Simulation summary

With r²SCAN+rVV10, we obtain for SnGa₄Sb₂S(2 1 1) (I4̄2m, tetragonal) an E_surf of 0.68 J/m^2.

Calculations on Ru₃MoP₂(1 2 0) (Pmn2₁, orthorhombic) with r2SCAN meta-GGA yield an E_surf of 2.15 J/m^2.

With r²SCAN+rVV10, we obtain for PtGa₃N₂₀O₅₆(1 1 1̄) (C2, monoclinic) (remark: perhaps lowered by a distortion) an E_surf of 0.18 J/m^2.

Calculations on the (001) surface of Mn6Co5Ge (Cmmm) with r2SCAN meta-GGA yield an E_surf of 1.92 J/m^2.

With r2SCAN meta-GGA, we obtain for the (01-3) surface of Ta7Nb8PtC16 (P-1) an E_surf of 1.44 J/m^2.

With r2SCAN meta-GGA, we obtain for Li₁₃P₄N₁₀Br₃(3 1 1) (Fm3̄m, cubic) (remark: perhaps lowered by a distortion) an E_surf of 1.14 J/m^2.

With r2SCAN meta-GGA, we obtain for Ti(0 0 1) (Fm3̄m, cubic) an E_surf of 1.77 J/m^2. Measurements on Ti (phase not stated) find a mean surface energy of 1.7 J/m² (high temperature, printed temperature unit doubtful).

With r²SCAN+rVV10, we obtain for the (010) surface of Cs2PbBi2 (Ibam) an E_surf of 0.16 J/m^2.

Calculations on Al₂TeS₅(1 0 1) (P1, triclinic) with r²SCAN+rVV10 (remark: may be polar) yield an E_surf of 0.45 J/m^2.

Calculations on the (10-1) surface of Y5W2O12 (C2/m) with r²SCAN+U yield an E_surf of 1.43 J/m^2.

With DFT-LDA, we obtain for GaPt₂Ca₂(1 1 1) (C2/c, monoclinic) an E_surf of 1.18 J/m^2.

With r2SCAN meta-GGA, we obtain for RhMn₂Ti₃(0 0 1) (P4/mmm, tetragonal) an E_surf of 1.76 J/m^2.

With r²SCAN+rVV10, we obtain for the (102) surface of Ca3CuAg2 (Pnma) an E_surf of 0.79 J/m^2.

Calculations on the (101) surface of BeAl2SiN4 (I-42m) with r²SCAN+rVV10 yield an E_surf of 3.28 J/m^2.

With r²SCAN+U, we obtain for inverse spinel Ga₂NiO₄(1 1 0) (Imma, orthorhombic) an E_surf of 1.61 J/m^2.

Calculations on AuZr₂Sb₃(1 1 2) (P4̄m2, tetragonal) with r2SCAN meta-GGA yield an E_surf of 1.01 J/m^2.

With r2SCAN meta-GGA, we obtain for the (010) surface of Ho2AlSi2 (Immm) an E_surf of 1.28 J/m^2.

Calculations on Ga₂InN₃(1 1 0) (Cmc2₁, orthorhombic) with r2SCAN meta-GGA yield an E_surf of 1.78 J/m^2.

Calculations on Ge₄Te₃S(1 1 1) (P2/c, monoclinic) with r²SCAN+rVV10 yield an E_surf of 0.38 J/m^2.

With r2SCAN meta-GGA, we obtain for Ga₂Zr(1 1 0) (Cmmm, orthorhombic) an E_surf of 1.59 J/m^2.

With r²SCAN+rVV10, we obtain for the (001) surface of Cu2ZnGeTe2S2 (C2) an E_surf of 0.54 J/m^2.

Calculations on HfMgO₃(112̄6) (R3c, rhombohedral) with r²SCAN+rVV10 yield an E_surf of 2.10 J/m^2.

Calculations on Mg₁₆S₁₅Br(2 1 1) (I4̄3m, cubic) with GGA-PBEsol yield an E_surf of 0.66 J/m^2.

Calculations on the (011) surface of Ti12Sn3GeO32 (C2) with r2SCAN meta-GGA yield an E_surf of 1.15 J/m^2.